| compound | theory | remark | log10 k_fwd (s⁻¹) at 200 °C | log10 k_fwd (s⁻¹) at 300 °C | log10 k_fwd (s⁻¹) at 400 °C | log₁₀(k_−1/s⁻¹), reverse step, per site with θ = 1 for each reacting adsorbate, T = 300 °C | base-10 logarithm of the reactive sticking coefficient at 300 °C |
|---|---|---|---|---|---|---|---|
| the reaction CH2CHCHCH2* → CH2CHCHCH* + H* on Rh(111) | harmonic transition-state theory on rev-vdW-DF2 | this method missed its lab check on barriers | 8.8 | 9.5 | 9.9 | 7.7 | 0.0 |